Calculated properties

We ran r2SCAN on Mn<sub>5</sub>B<sub>6</sub> [Cmmm] and found that its interband ε2 (3 eV) is 14 and its interband ε2 (5 eV) is 8.5. We ran r2SCAN on La2Zn4AlSi3 [P-4m2] and found that its interband ε2 (0.5 eV) is 43, its interband ε2 (0.75 eV) is 44, its interband ε2 (1 eV) is 39, its interband ε2 (1.25 eV) is 32, its interband ε2 (1.5 eV) is 25 and its interband ε2 (2 eV) is 24. When AuPt<sub>8</sub>La<sub>3</sub> [R3m] is calculated with r2SCAN, the interband ε2 (0.5 eV) is 47, the interband ε2 (0.75 eV) is 36, the interband ε2 (1 eV) is 26, the interband ε2 (1.25 eV) is 29, the interband ε2 (1.5 eV) is 34 and the interband ε2 (2 eV) is 19. We ran r²SCAN+rVV10 on YBaS<sub>2</sub> [R-3m] and found that its interband ε2 (3 eV) is 0.31 and its interband ε2 (5 eV) is 3.6. We ran r2SCAN on SrNi2 [C2/m] and found that its interband ε2 (3 eV) is 9.7 and its interband ε2 (5 eV) is 4.7. When Al<sub>2</sub>InRh<sub>5</sub>Y<sub>2</sub> [P4/mbm] is calculated with r2SCAN, the interband ε2 (0.5 eV) is 38, the interband ε2 (0.75 eV) is 25, the interband ε2 (1 eV) is 33, the interband ε2 (1.25 eV) is 31, the interband ε2 (1.5 eV) is 28 and the interband ε2 (2 eV) is 18. When Ir<sub>3</sub>Rh<sub>3</sub>Sc<sub>2</sub> [Pmmm] is calculated with r2SCAN, the interband ε2 (3 eV) is 15 and the interband ε2 (5 eV) is 10. When Zn<sub>2</sub>IrBa [Cmcm] is calculated with r2SCAN, the interband ε2 (3 eV) is 9.8 and the interband ε2 (5 eV) is 4.1.